Relaxed structures from a DFT study of the reaction O-Mn(C5H5)* + HCOOH → O-Mn(O2CH)* + CpH (co-reactant's ligand exchange; following O-H* + MnCp2 → O-Mn(C5H5)* + CpH; the grafted Mn is bonded to one O and one OH of the surface) on α-cristobalite SiO2(101) with 4.9 single silanols per nm²

They can include metastable forms and reference structures, such as a clean host or a free molecule. Learned potentials proposed many of the starting structures, and made any amorphous part.

A slab (CH16MnO66Si32, net moment 5 μB), relaxed in r2SCAN+rVV10 with the first 40 atoms held:
116
Lattice="12.8567 0 0 -2.0524 12.6918 0 0 0 25" pbc="T T F"
H 7.08 2.814 6
H 3.353 5.987 6
H -0.375 9.16 6
H 8.755 12.333 6
H 1.73 0.184 6.474
H 10.859 3.357 6.474
H 7.132 6.53 6.474
H 3.405 9.703 6.474
O 5.86 1.102 7.332
O 2.133 4.275 7.332
O 11.262 7.448 7.332
O 7.535 10.621 7.332
Si 6.589 2.542 7.355
Si 2.862 5.715 7.355
Si -0.866 8.888 7.355
Si 8.264 12.061 7.355
Si 2.254 0.295 7.843
O 9.267 0.518 7.774
Si 11.383 3.467 7.843
O 5.539 3.691 7.774
Si 7.656 6.64 7.843
O 1.812 6.864 7.774
Si 3.929 9.813 7.843
O 10.941 10.037 7.774
O 0 2.816 7.898
O 9.129 5.989 7.898
O 5.402 9.162 7.898
O 1.675 12.335 7.898
Si 5.232 0.017 8.345
O 2.383 1.84 8.29
Si 1.505 3.19 8.345
O 11.512 5.013 8.29
Si 10.634 6.363 8.345
O 7.785 8.186 8.29
Si 6.907 9.536 8.345
O 4.058 11.358 8.29
O 7.806 2.577 8.414
O 4.078 5.75 8.414
O 0.351 8.923 8.414
O 9.481 12.096 8.414
Si 9.104 1.72 8.849
O 10.409 2.672 8.866
Si 5.379 4.894 8.854
O 6.682 5.847 8.863
Si 1.65 8.068 8.857
O 2.956 9.018 8.861
Si 10.778 11.235 8.853
O -0.779 12.196 8.864
O 5.271 0.655 9.824
O 1.515 3.791 9.847
O 10.661 7.003 9.823
O 6.925 10.187 9.82
O 8.896 1.147 10.346
O 10.561 10.649 10.34
O 5.196 4.338 10.361
O 1.458 7.513 10.361
Si 4.551 0.383 11.236
O 9.245 5.304 11.231
O 5.492 8.492 11.216
O 1.702 11.679 11.187
O 0.048 2.175 11.331
Si 0.862 3.576 11.303
Si 9.993 6.741 11.262
Si 6.262 9.916 11.259
O 3.578 1.633 11.563
O -0.121 4.808 11.639
O 8.949 7.925 11.598
O 5.226 11.105 11.615
Si 9.368 1.333 11.881
Si 5.681 4.542 11.895
Si 1.933 7.756 11.896
Si 11.064 10.822 11.872
O 10.828 0.682 12.111
O 7.155 3.94 12.126
O 3.4 7.119 12.127
O -0.325 10.213 12.072
O 9.512 2.889 12.285
O 5.768 6.101 12.304
O 2.054 9.31 12.285
O -1.704 12.392 12.262
O 5.699 0.381 12.396
Si 12.37 1.069 12.38
O 2.024 3.557 12.436
Si 8.705 4.286 12.38
O 11.149 6.781 12.392
Si 4.944 7.488 12.374
O 7.425 9.938 12.382
Si 1.197 10.693 12.413
Si 3.385 2.735 12.731
Si 8.733 9.056 12.742
Si 5.002 12.242 12.742
O 8.31 0.553 12.822
O 4.637 3.734 12.833
Si -0.371 5.954 12.761
O 0.89 6.954 12.845
O 10.012 10.039 12.827
O 8.937 4.988 13.833
O 5.151 8.225 13.816
O 1.39 11.431 13.794
O -0.231 1.735 13.859
O 3.217 1.943 14.167
H 9.842 4.954 14.173
O -0.729 5.262 14.194
H 6.05 8.202 14.173
O 8.371 8.341 14.159
H 4.71 10.572 14.214
O 4.676 11.539 14.186
H 8.718 7.455 14.312
H 2.3 1.706 14.356
H -0.179 4.531 14.486
H 12.252 1.263 14.607
Mn 4.589 0.005 14.686
O 6.068 1.55 15.11
C 5.77 1.388 16.32
O 4.9 0.544 16.688
H 6.273 1.993 17.088

A slab (CH16MnO66Si32, net moment 5 μB), relaxed in r2SCAN+rVV10 with the first 40 atoms held:
116
Lattice="12.8567 0 0 -2.0524 12.6918 0 0 0 25" pbc="T T F"
H 7.08 2.814 6
H 3.353 5.987 6
H -0.375 9.16 6
H 8.755 12.333 6
H 1.73 0.184 6.474
H 10.859 3.357 6.474
H 7.132 6.53 6.474
H 3.405 9.703 6.474
O 5.86 1.102 7.332
O 2.133 4.275 7.332
O 11.262 7.448 7.332
O 7.535 10.621 7.332
Si 6.589 2.542 7.355
Si 2.862 5.715 7.355
Si -0.866 8.888 7.355
Si 8.264 12.061 7.355
Si 2.254 0.295 7.843
O 9.267 0.518 7.774
Si 11.383 3.467 7.843
O 5.539 3.691 7.774
Si 7.656 6.64 7.843
O 1.812 6.864 7.774
Si 3.929 9.813 7.843
O 10.941 10.037 7.774
O 0 2.816 7.898
O 9.129 5.989 7.898
O 5.402 9.162 7.898
O 1.675 12.335 7.898
Si 5.232 0.017 8.345
O 2.383 1.84 8.29
Si 1.505 3.19 8.345
O 11.512 5.013 8.29
Si 10.634 6.363 8.345
O 7.785 8.186 8.29
Si 6.907 9.536 8.345
O 4.058 11.358 8.29
O 7.806 2.577 8.414
O 4.078 5.75 8.414
O 0.351 8.923 8.414
O 9.481 12.096 8.414
Si 9.104 1.719 8.849
O 10.409 2.672 8.866
Si 5.379 4.894 8.854
O 6.682 5.848 8.863
Si 1.65 8.068 8.857
O 2.956 9.018 8.861
Si 10.778 11.235 8.853
O -0.779 12.196 8.864
O 5.271 0.655 9.824
O 1.514 3.792 9.847
O 10.66 7.004 9.823
O 6.925 10.187 9.82
O 8.897 1.147 10.346
O 10.561 10.648 10.34
O 5.196 4.338 10.361
O 1.459 7.512 10.361
Si 4.551 0.386 11.236
O 9.244 5.307 11.232
O 5.49 8.496 11.216
O 1.7 11.683 11.189
O 0.046 2.179 11.333
Si 0.861 3.579 11.303
Si 9.992 6.743 11.262
Si 6.261 9.918 11.259
O 3.578 1.637 11.562
O -0.121 4.812 11.638
O 8.949 7.928 11.598
O 5.226 11.109 11.614
Si 9.368 1.335 11.881
Si 5.681 4.544 11.895
Si 1.933 7.758 11.896
Si 11.064 10.823 11.871
O 10.828 0.684 12.114
O 7.155 3.941 12.127
O 3.4 7.12 12.128
O -0.325 10.214 12.072
O 9.512 2.891 12.283
O 5.769 6.104 12.302
O 2.055 9.312 12.282
O -1.704 12.394 12.259
O 5.699 0.385 12.396
Si 12.371 1.07 12.38
O 2.024 3.561 12.435
Si 8.704 4.288 12.381
O 11.148 6.783 12.392
Si 4.944 7.49 12.374
O 7.424 9.941 12.381
Si 1.197 10.694 12.413
Si 3.385 2.738 12.73
Si 8.732 9.059 12.741
Si 5.001 12.244 12.743
O 8.309 0.556 12.823
O 4.637 3.738 12.834
Si -0.371 5.958 12.761
O 0.89 6.957 12.846
O 10.012 10.042 12.827
O 8.937 4.988 13.834
O 5.152 8.226 13.816
O 1.39 11.429 13.795
O -0.226 1.732 13.861
O 3.214 1.945 14.165
H 9.842 4.954 14.173
O -0.73 5.266 14.194
H 6.051 8.204 14.172
O 8.37 8.344 14.159
H 4.709 10.573 14.212
O 4.675 11.54 14.186
H 8.721 7.46 14.314
H 2.295 1.716 14.357
H -0.173 4.543 14.492
H 12.263 1.255 14.609
Mn 4.581 0.007 14.69
O 6.058 1.548 15.122
C 5.738 1.404 16.328
O 4.859 0.567 16.692
H 6.227 2.021 17.097

A slab (CH16MnO66Si32, net moment 5 μB), relaxed in r2SCAN+rVV10 with the first 40 atoms held:
116
Lattice="12.8567 0 0 -2.0524 12.6918 0 0 0 25" pbc="T T F"
H 7.08 2.814 6
H 3.353 5.987 6
H -0.375 9.16 6
H 8.755 12.333 6
H 1.73 0.184 6.474
H 10.859 3.357 6.474
H 7.132 6.53 6.474
H 3.405 9.703 6.474
O 5.86 1.102 7.332
O 2.133 4.275 7.332
O 11.262 7.448 7.332
O 7.535 10.621 7.332
Si 6.589 2.542 7.355
Si 2.862 5.715 7.355
Si -0.866 8.888 7.355
Si 8.264 12.061 7.355
Si 2.254 0.295 7.843
O 9.267 0.518 7.774
Si 11.383 3.467 7.843
O 5.539 3.691 7.774
Si 7.656 6.64 7.843
O 1.812 6.864 7.774
Si 3.929 9.813 7.843
O 10.941 10.037 7.774
O 0 2.816 7.898
O 9.129 5.989 7.898
O 5.402 9.162 7.898
O 1.675 12.335 7.898
Si 5.232 0.017 8.345
O 2.383 1.84 8.29
Si 1.505 3.19 8.345
O 11.512 5.013 8.29
Si 10.634 6.363 8.345
O 7.785 8.186 8.29
Si 6.907 9.536 8.345
O 4.058 11.358 8.29
O 7.806 2.577 8.414
O 4.078 5.75 8.414
O 0.351 8.923 8.414
O 9.481 12.096 8.414
Si 9.103 1.72 8.846
Si 5.382 4.896 8.846
O 10.409 2.67 8.866
O 6.682 5.852 8.862
Si 1.649 8.065 8.857
O 2.954 9.018 8.861
Si 10.777 11.236 8.855
O -0.777 12.193 8.864
O 5.261 0.644 9.834
O 10.665 7.004 9.822
O 6.924 10.19 9.82
O 1.536 3.776 9.853
O 8.87 1.145 10.338
O 5.215 4.328 10.346
O 10.549 10.67 10.349
O 1.462 7.481 10.351
O 9.257 5.293 11.222
O 5.476 8.503 11.204
O 1.727 11.659 11.214
Si 4.554 0.375 11.256
O 0.053 2.137 11.29
Si 0.882 3.53 11.307
Si 10.011 6.727 11.264
Si 6.267 9.911 11.259
O 3.571 1.607 11.608
O -0.111 4.759 11.636
O 8.964 7.906 11.612
O 5.236 11.102 11.635
Si 9.385 1.326 11.858
Si 5.705 4.555 11.871
Si 1.939 7.708 11.887
Si 11.063 10.82 11.88
O 10.838 0.655 12.032
O -0.327 10.194 12.038
O 7.169 3.93 12.126
O 3.415 7.086 12.117
O 9.533 2.879 12.267
O 5.815 6.117 12.261
O 2.052 9.264 12.26
O -1.701 12.378 12.318
O 5.711 0.392 12.417
Si 12.367 1.058 12.369
Si 8.723 4.273 12.371
O 11.173 6.751 12.387
Si 4.954 7.48 12.358
O 7.429 9.918 12.381
Si 1.196 10.643 12.401
O 2.024 3.501 12.459
Si 8.74 9.041 12.748
Si 5.018 12.255 12.736
O 8.327 0.561 12.822
Si 3.414 2.732 12.763
O 4.637 3.786 12.803
Si -0.358 5.902 12.759
O 0.906 6.901 12.84
O 10.019 10.023 12.833
O 12.517 1.777 13.826
O 8.958 4.965 13.827
O 5.171 8.199 13.807
O 1.377 11.327 13.809
O 3.39 1.993 14.222
H 9.865 4.931 14.162
O -0.718 5.195 14.184
H 6.072 8.157 14.158
O 8.369 8.333 14.167
O 4.671 11.599 14.206
H 8.734 7.458 14.335
H 4.823 10.651 14.323
H -0.289 4.355 14.376
H -0.102 1.219 14.569
H 4.092 2.294 14.825
Mn 2.554 12.473 14.763
O 5.613 1.518 15.644
C 5.563 0.904 16.752
O 2.969 12.468 16.857
H 6.01 1.374 17.64

A slab (CH16MnO66Si32, net moment 5 μB), relaxed in r2SCAN+rVV10 with the first 40 atoms held:
116
Lattice="12.8567 0 0 -2.0524 12.6918 0 0 0 25" pbc="T T F"
H 7.08 2.814 6
H 3.353 5.987 6
H -0.375 9.16 6
H 8.755 12.333 6
H 1.73 0.184 6.474
H 10.859 3.357 6.474
H 7.132 6.53 6.474
H 3.405 9.703 6.474
O 5.86 1.102 7.332
O 2.133 4.275 7.332
O 11.262 7.448 7.332
O 7.535 10.621 7.332
Si 6.589 2.542 7.355
Si 2.862 5.715 7.355
Si -0.866 8.888 7.355
Si 8.264 12.061 7.355
Si 2.254 0.294 7.843
O 9.266 0.518 7.774
Si 11.383 3.467 7.843
O 5.539 3.691 7.774
Si 7.656 6.64 7.843
O 1.812 6.864 7.774
Si 3.929 9.813 7.843
O 10.942 10.037 7.774
O 0 2.816 7.898
O 9.129 5.989 7.898
O 5.402 9.162 7.898
O 1.675 12.335 7.898
Si 5.232 0.017 8.345
O 2.383 1.84 8.29
Si 1.505 3.19 8.345
O 11.512 5.013 8.29
Si 10.634 6.363 8.345
O 7.785 8.186 8.29
Si 6.907 9.536 8.345
O 4.058 11.358 8.29
O 7.806 2.577 8.414
O 4.078 5.75 8.414
O 0.351 8.923 8.414
O 9.48 12.096 8.414
Si 9.103 1.72 8.846
Si 5.381 4.896 8.848
O 10.409 2.67 8.866
O 6.681 5.852 8.862
Si 1.649 8.064 8.857
O 2.953 9.019 8.862
Si 10.777 11.237 8.855
O -0.776 12.193 8.864
O 5.278 0.644 9.832
O 10.663 7.006 9.822
O 6.911 10.193 9.821
O 1.533 3.773 9.855
O 8.871 1.143 10.336
O 5.216 4.327 10.347
O 1.459 7.483 10.351
O 10.553 10.672 10.351
Si 4.546 0.386 11.24
O 9.237 5.308 11.222
O 5.467 8.511 11.216
O 1.72 11.67 11.209
O 0.042 2.149 11.303
Si 0.882 3.537 11.314
Si 10.002 6.736 11.262
Si 6.258 9.919 11.265
O 3.572 1.625 11.573
O -0.106 4.772 11.639
O 8.962 7.922 11.605
O 5.226 11.109 11.652
Si 9.379 1.336 11.857
Si 5.693 4.555 11.877
Si 1.935 7.714 11.886
Si 11.061 10.829 11.883
O 10.828 0.663 12.046
O 7.159 3.932 12.14
O 3.408 7.088 12.12
O -0.328 10.207 12.053
O 9.528 2.891 12.256
O 5.806 6.119 12.26
O 2.052 9.272 12.252
O -1.707 12.388 12.318
O 5.688 0.403 12.424
Si 12.359 1.067 12.379
Si 8.713 4.283 12.37
O 11.162 6.754 12.387
Si 4.946 7.481 12.365
O 7.426 9.93 12.381
Si 1.199 10.65 12.4
O 2.024 3.507 12.466
Si 8.736 9.051 12.746
Si 5.006 12.267 12.746
O 8.306 0.588 12.819
Si 3.41 2.719 12.763
O 4.624 3.785 12.804
Si -0.363 5.913 12.76
O 0.895 6.919 12.842
O 10.016 10.032 12.835
O 12.51 1.775 13.84
O 8.956 4.966 13.83
O 5.157 8.193 13.818
O 1.399 11.334 13.807
O 3.414 1.895 14.161
H 9.867 4.939 14.155
O -0.729 5.213 14.186
H 6.057 8.16 14.17
O 8.367 8.339 14.163
O 4.654 11.666 14.23
H 8.731 7.462 14.328
H -0.267 4.398 14.409
H 4.743 10.714 14.369
Mn 4.486 0.024 14.6
H -0.102 1.214 14.578
H 3.632 2.375 15.1
O 5.08 0.771 16.342
O 4.038 2.762 16.365
C 4.774 1.888 16.864
H 5.21 2.088 17.854

A slab (C6H22MnO66Si32, net moment 1 μB), relaxed in r2SCAN+rVV10 with the first 40 atoms held:
127
Lattice="12.8567 0 0 -2.0524 12.6918 0 0 0 25" pbc="T T F"
H 7.08 2.814 6
H 3.353 5.987 6
H -0.375 9.16 6
H 8.755 12.333 6
H 1.73 0.184 6.474
H 10.859 3.357 6.474
H 7.132 6.53 6.474
H 3.405 9.703 6.474
O 5.86 1.102 7.332
O 2.133 4.275 7.332
O 11.262 7.448 7.332
O 7.535 10.621 7.332
Si 6.589 2.542 7.355
Si 2.862 5.715 7.355
Si -0.866 8.888 7.355
Si 8.264 12.061 7.355
Si 2.254 0.295 7.843
O 9.267 0.518 7.774
Si 11.383 3.467 7.843
O 5.539 3.691 7.774
Si 7.656 6.64 7.843
O 1.812 6.864 7.774
Si 3.929 9.813 7.843
O 10.941 10.037 7.774
O 0 2.816 7.898
O 9.129 5.989 7.898
O 5.402 9.162 7.898
O 1.675 12.335 7.898
Si 5.232 0.017 8.345
O 2.383 1.84 8.29
Si 1.505 3.19 8.345
O 11.512 5.013 8.29
Si 10.634 6.363 8.345
O 7.785 8.186 8.29
Si 6.907 9.536 8.345
O 4.058 11.358 8.29
O 7.806 2.577 8.414
O 4.078 5.75 8.414
O 0.351 8.923 8.414
O 9.481 12.096 8.414
Si 5.379 4.893 8.849
Si 9.103 1.718 8.853
O 10.407 2.673 8.865
O 6.681 5.849 8.864
Si 1.652 8.067 8.858
O 2.956 9.018 8.861
Si 10.78 11.238 8.855
O -0.778 12.197 8.862
O 5.25 0.667 9.82
O 1.518 3.817 9.833
O 10.65 6.998 9.827
O 6.935 10.187 9.818
O 5.194 4.317 10.348
O 8.894 1.148 10.354
O 1.477 7.5 10.363
O 10.578 10.67 10.353
Si 4.55 0.396 11.249
O 5.454 8.529 11.211
Si 6.245 9.942 11.246
O 1.71 11.685 11.178
O 0.012 2.187 11.252
Si 0.83 3.586 11.268
O 9.189 5.344 11.253
Si 9.973 6.764 11.266
O 3.545 1.626 11.578
O -0.159 4.819 11.597
O 8.953 7.973 11.591
O 5.222 11.146 11.572
Si 9.352 1.35 11.894
Si 5.65 4.549 11.882
Si 1.918 7.755 11.905
Si 11.065 10.876 11.889
O 10.82 0.736 12.141
O -0.329 10.274 12.131
O 7.115 3.943 12.17
O 5.759 6.116 12.245
O 3.391 7.147 12.198
O 9.473 2.914 12.278
O 2.023 9.309 12.28
O -1.704 12.449 12.265
O 5.721 0.445 12.374
Si 12.364 1.125 12.376
O 1.981 3.576 12.41
Si 8.667 4.307 12.393
O 11.129 6.791 12.397
Si 4.948 7.505 12.368
O 7.397 9.962 12.383
Si 1.216 10.721 12.423
Si 3.333 2.746 12.718
Si -0.395 5.94 12.745
Si 8.725 9.103 12.732
Si 4.971 12.259 12.719
O 8.297 0.56 12.842
O 4.577 3.776 12.818
O 0.866 6.945 12.842
O 9.995 10.094 12.831
O -0.287 1.809 13.846
O 5.257 8.2 13.816
O 1.507 11.491 13.77
O 8.911 4.99 13.855
H 6.185 8.155 14.097
O 8.356 8.377 14.148
O 4.657 11.473 14.134
H 3.368 1.092 14.247
H 0.583 1.686 14.244
O 3.125 2.036 14.179
H 9.824 4.966 14.173
O -0.742 5.207 14.16
H 5.019 10.577 14.189
H -0.368 4.332 14.308
H 8.748 7.514 14.319
H 2.881 8.192 14.903
Mn 2.638 11.059 15.296
H 4.44 2.544 15.374
O 4.788 0.311 15.518
H 0.516 9.29 15.591
C 2.721 8.949 15.654
O 5.25 2.45 15.934
C 5.514 1.165 16.017
C 1.475 9.523 16.03
H 4.789 9.34 16.376
C 3.73 9.539 16.457
H 6.427 0.937 16.572
C 1.723 10.503 17.044
C 3.136 10.495 17.303
H 0.985 11.097 17.561
H 3.658 11.121 18.013

A slab (C6H22MnO66Si32, net moment 5 μB), relaxed in r2SCAN+rVV10 with the first 40 atoms held:
127
Lattice="12.8567 0 0 -2.0524 12.6918 0 0 0 25" pbc="T T F"
H 7.08 2.814 6
H 3.353 5.987 6
H -0.375 9.16 6
H 8.755 12.333 6
H 1.73 0.184 6.474
H 10.859 3.357 6.474
H 7.132 6.53 6.474
H 3.405 9.703 6.474
O 5.86 1.102 7.332
O 2.133 4.275 7.332
O 11.262 7.448 7.332
O 7.535 10.621 7.332
Si 6.589 2.542 7.355
Si 2.862 5.715 7.355
Si -0.866 8.888 7.355
Si 8.264 12.061 7.355
Si 2.254 0.295 7.843
O 9.267 0.518 7.774
Si 11.383 3.467 7.843
O 5.539 3.691 7.774
Si 7.656 6.64 7.843
O 1.812 6.864 7.774
Si 3.929 9.813 7.843
O 10.941 10.037 7.774
O 0 2.816 7.898
O 9.129 5.989 7.898
O 5.402 9.162 7.898
O 1.675 12.335 7.898
Si 5.232 0.017 8.345
O 2.383 1.84 8.29
Si 1.505 3.19 8.345
O 11.512 5.013 8.29
Si 10.634 6.363 8.345
O 7.785 8.186 8.29
Si 6.907 9.536 8.345
O 4.058 11.358 8.29
O 7.806 2.577 8.414
O 4.078 5.75 8.414
O 0.351 8.923 8.414
O 9.481 12.096 8.414
Si 9.1 1.718 8.849
Si 5.38 4.893 8.849
O 10.408 2.669 8.866
O 6.681 5.849 8.864
Si 1.652 8.069 8.86
O 2.957 9.018 8.86
Si 10.777 11.238 8.853
O -0.778 12.194 8.864
O 5.282 0.651 9.824
O 1.518 3.785 9.85
O 10.656 6.996 9.827
O 6.943 10.189 9.817
O 8.858 1.143 10.34
O 5.202 4.321 10.349
O 10.548 10.674 10.349
O 1.479 7.529 10.375
Si 4.572 0.381 11.244
O 9.236 5.303 11.247
O 5.48 8.503 11.192
Si 6.259 9.921 11.244
O 1.709 11.683 11.175
O 0.005 2.186 11.308
Si 0.86 3.564 11.305
Si 9.993 6.736 11.269
O 3.574 1.621 11.54
O -0.101 4.816 11.639
O 8.953 7.927 11.606
O 5.225 11.113 11.581
Si 9.348 1.316 11.87
Si 5.673 4.544 11.882
Si 1.93 7.783 11.917
Si 11.045 10.852 11.881
O 10.809 0.661 12.047
O -0.342 10.246 12.069
O 7.141 3.937 12.151
O 3.403 7.168 12.189
O 9.492 2.872 12.278
O 5.768 6.108 12.26
O 2.028 9.338 12.311
O -1.724 12.416 12.303
O 5.719 0.393 12.396
Si 12.331 1.089 12.373
O 2.015 3.516 12.443
Si 8.698 4.274 12.387
O 11.151 6.775 12.397
Si 4.965 7.502 12.366
O 7.411 9.936 12.38
Si 1.177 10.729 12.406
Si 3.387 2.708 12.716
Si 8.727 9.065 12.738
Si 4.986 12.224 12.73
O 8.304 0.535 12.835
O 4.607 3.763 12.816
Si -0.363 5.951 12.766
O 10 10.052 12.833
O 0.884 6.97 12.856
O 12.495 1.796 13.834
O 8.941 4.957 13.848
O 5.271 8.216 13.803
O 1.372 11.515 13.77
H 3.255 0.958 14.122
H 6.188 8.147 14.11
O 3.354 1.929 14.155
H 9.853 4.931 14.171
O -0.719 5.248 14.193
O 8.354 8.354 14.159
H 5.081 10.565 14.231
O 4.705 11.455 14.158
H 8.745 7.492 14.342
H -0.22 4.463 14.439
H 12.569 1.222 14.598
H 2.871 7.908 14.853
H 4.777 2.209 15.003
Mn 2.477 10.941 15.301
O 5.666 2.196 15.465
H 0.386 8.608 15.584
C 2.607 8.58 15.654
O 4.902 0.194 16.096
C 5.779 1.047 16.068
C 1.301 8.932 16.058
H 4.602 9.127 16.497
C 3.528 9.237 16.517
H 6.751 0.918 16.555
C 1.404 9.815 17.161
C 2.778 9.991 17.457
H 0.581 10.268 17.693
H 3.183 10.604 18.248

A slab (C6H22MnO66Si32, net moment 1 μB), relaxed in r2SCAN+rVV10 with the first 40 atoms held:
127
Lattice="12.8567 0 0 -2.0524 12.6918 0 0 0 25" pbc="T T F"
H 7.08 2.814 6
H 3.353 5.987 6
H -0.375 9.16 6
H 8.755 12.333 6
H 1.73 0.184 6.474
H 10.859 3.357 6.474
H 7.132 6.53 6.474
H 3.405 9.703 6.474
O 5.86 1.102 7.332
O 2.133 4.275 7.332
O 11.262 7.448 7.332
O 7.535 10.621 7.332
Si 6.589 2.542 7.355
Si 2.862 5.715 7.355
Si -0.866 8.888 7.355
Si 8.264 12.061 7.355
Si 2.254 0.295 7.843
O 9.267 0.518 7.774
Si 11.383 3.467 7.843
O 5.539 3.691 7.774
Si 7.656 6.64 7.843
O 1.812 6.864 7.774
Si 3.929 9.813 7.843
O 10.941 10.037 7.774
O 0 2.816 7.898
O 9.129 5.989 7.898
O 5.402 9.162 7.898
O 1.675 12.335 7.898
Si 5.232 0.017 8.345
O 2.383 1.84 8.29
Si 1.505 3.19 8.345
O 11.512 5.013 8.29
Si 10.634 6.363 8.345
O 7.785 8.186 8.29
Si 6.907 9.536 8.345
O 4.058 11.358 8.29
O 7.806 2.577 8.414
O 4.078 5.75 8.414
O 0.351 8.923 8.414
O 9.481 12.096 8.414
Si 9.105 1.719 8.854
O 10.406 2.676 8.865
Si 5.376 4.891 8.855
O 6.681 5.844 8.867
Si 1.651 8.067 8.858
O 2.958 9.016 8.861
Si 10.782 11.237 8.856
O -0.779 12.199 8.861
O 5.24 0.684 9.81
O 1.511 3.849 9.814
O 10.645 6.999 9.827
O 6.946 10.174 9.821
O 8.918 1.147 10.357
O 5.178 4.332 10.368
O 1.467 7.516 10.367
O 10.598 10.662 10.353
Si 4.549 0.413 11.243
O 5.479 8.506 11.232
Si 6.257 9.928 11.249
O 1.723 11.694 11.176
O 0.041 2.216 11.255
Si 0.832 3.629 11.252
O 9.174 5.362 11.263
Si 9.965 6.778 11.268
O 5.224 11.134 11.546
O 3.544 1.64 11.579
O -0.172 4.848 11.584
O 8.953 7.995 11.59
Si 9.374 1.36 11.897
Si 5.64 4.537 11.905
Si 1.908 7.772 11.91
Si 11.083 10.89 11.888
O 10.849 0.777 12.172
O 7.112 3.95 12.182
O 3.378 7.149 12.187
O -0.311 10.298 12.157
O -1.69 12.467 12.233
O 5.753 0.467 12.336
O 9.467 2.926 12.276
O 5.719 6.095 12.311
O 2.034 9.322 12.294
Si 12.402 1.152 12.385
O 2.015 3.667 12.358
Si 8.666 4.319 12.402
O 11.117 6.807 12.404
Si 4.93 7.503 12.39
O 7.401 9.975 12.392
Si 1.238 10.743 12.438
Si 3.289 2.749 12.724
Si -0.404 5.958 12.744
Si 8.736 9.123 12.737
Si 4.987 12.26 12.679
O 8.319 0.549 12.831
O 0.854 6.965 12.846
O 10.005 10.115 12.829
O 4.618 3.697 12.87
O 5.206 8.225 13.834
O 1.557 11.524 13.766
O -0.199 1.821 13.85
O 8.909 4.993 13.865
O 2.906 2.072 14.146
H 6.127 8.185 14.136
H 4.955 10.544 14.118
O 4.664 11.467 14.093
H 0.714 1.767 14.169
H 9.823 4.968 14.183
O -0.749 5.214 14.154
O 8.373 8.4 14.155
H -0.353 4.35 14.313
H 8.782 7.548 14.337
H 3.414 1.286 14.411
H 5.458 2.872 14.517
O 5.033 0.626 15.181
O 6.132 2.59 15.17
H 2.874 8.459 15.276
Mn 2.723 11.337 15.303
C 5.977 1.335 15.525
C 2.751 9.305 15.935
H 0.556 9.712 15.861
H 6.787 0.975 16.162
C 1.529 9.962 16.258
H 4.845 9.728 16.568
C 3.792 9.962 16.643
C 1.826 11.059 17.129
C 3.243 11.039 17.364
H 1.114 11.733 17.581
H 3.795 11.732 17.984

A slab (C6H22MnO66Si32, net moment 5 μB), relaxed in r2SCAN+rVV10 with the first 40 atoms held:
127
Lattice="12.8567 0 0 -2.0524 12.6918 0 0 0 25" pbc="T T F"
H 7.08 2.814 6
H 3.353 5.987 6
H -0.375 9.16 6
H 8.755 12.333 6
H 1.73 0.184 6.474
H 10.859 3.357 6.474
H 7.132 6.53 6.474
H 3.405 9.703 6.474
O 5.86 1.102 7.332
O 2.133 4.275 7.332
O 11.262 7.448 7.332
O 7.535 10.621 7.332
Si 6.589 2.542 7.355
Si 2.862 5.715 7.355
Si -0.866 8.888 7.355
Si 8.264 12.061 7.355
Si 2.254 0.295 7.843
O 9.267 0.518 7.774
Si 11.383 3.467 7.843
O 5.539 3.691 7.774
Si 7.656 6.64 7.843
O 1.812 6.864 7.774
Si 3.929 9.813 7.843
O 10.941 10.037 7.774
O 0 2.816 7.898
O 9.129 5.989 7.898
O 5.402 9.162 7.898
O 1.675 12.335 7.898
Si 5.232 0.017 8.345
O 2.383 1.84 8.29
Si 1.505 3.19 8.345
O 11.512 5.013 8.29
Si 10.634 6.363 8.345
O 7.785 8.186 8.29
Si 6.907 9.536 8.345
O 4.058 11.358 8.29
O 7.806 2.577 8.414
O 4.078 5.75 8.414
O 0.351 8.923 8.414
O 9.481 12.096 8.414
Si 9.108 1.721 8.848
O 10.407 2.679 8.864
Si 5.376 4.891 8.852
O 6.68 5.845 8.867
Si 1.651 8.065 8.859
O 2.956 9.018 8.861
Si 10.779 11.236 8.853
O -0.778 12.195 8.862
O 5.241 0.662 9.826
O 1.515 3.857 9.809
O 10.653 7.01 9.822
O 6.933 10.171 9.826
O 8.936 1.144 10.348
O 10.568 10.659 10.345
O 5.186 4.307 10.355
O 1.474 7.495 10.36
O 9.188 5.371 11.246
O 1.741 11.69 11.238
Si 4.566 0.407 11.272
O 0.107 2.193 11.264
Si 0.861 3.625 11.258
Si 9.98 6.785 11.264
O 5.475 8.519 11.258
Si 6.261 9.933 11.266
O 3.567 1.635 11.618
O -0.166 4.82 11.603
O 8.965 7.996 11.597
O 5.248 11.151 11.587
Si 9.428 1.374 11.874
Si 5.68 4.524 11.879
Si 1.931 7.738 11.901
Si 11.087 10.865 11.869
O 10.895 0.772 12.142
O 7.151 3.926 12.148
O -0.313 10.229 12.07
O 9.534 2.942 12.237
O 3.4 7.11 12.168
O -1.649 12.436 12.227
O 2.062 3.691 12.343
O 5.762 6.084 12.258
O 2.055 9.291 12.274
O 5.763 0.459 12.38
Si 12.451 1.126 12.382
Si 8.701 4.315 12.379
O 11.135 6.802 12.396
Si 4.949 7.476 12.391
O 7.415 9.975 12.401
Si 1.213 10.683 12.432
Si 3.322 2.77 12.743
Si -0.394 5.948 12.748
Si 8.747 9.12 12.746
Si 5.039 12.299 12.7
O 8.363 0.595 12.817
O 0.877 6.937 12.841
O 10.019 10.109 12.833
O 4.679 3.686 12.871
O 8.929 4.975 13.849
O 1.424 11.376 13.829
O -0.168 1.781 13.854
O 5.218 8.129 13.859
H 0.74 1.728 14.189
O 2.919 2.152 14.181
H 9.84 4.951 14.176
O -0.757 5.228 14.166
H 6.136 8.092 14.165
O 8.385 8.404 14.166
O 4.758 11.599 14.166
H 5.678 2.859 14.305
H -0.316 4.399 14.376
H 8.837 7.583 14.383
H 5.257 10.8 14.376
H 3.531 1.518 14.596
O 6.358 2.566 14.955
Mn 2.686 11.273 15.292
O 4.985 0.841 15.42
C 6.032 1.458 15.566
H 2.981 8.187 15.601
H 6.826 1.119 16.239
C 2.93 9.057 16.239
H 5.075 9.631 16.447
H 0.751 9.271 16.637
C 4.036 9.838 16.661
C 1.76 9.623 16.793
C 2.134 10.765 17.546
C 3.546 10.894 17.471
H 4.143 11.638 17.979
H 1.467 11.409 18.1
